Within HSE06, a vacant O site near the interface of orthorhombic-phase Hf0.5Zr0.5O2(100) on amorphous SiO2 (within orthorhombic-phase Hf0.5Zr0.5O2 at a distance of 3.0 Å from interface 1) (remark: one site in one model; this method missed its lab check) is found to have an E_t − E_V (+1/0, o-Hf0.5Zr0.5O2) of 4.14 eV, an E_t − E_V (0/-1, o-Hf0.5Zr0.5O2) of 5.08 eV and an E_t − E_V (-1/-2, o-Hf0.5Zr0.5O2) of 5.17 eV.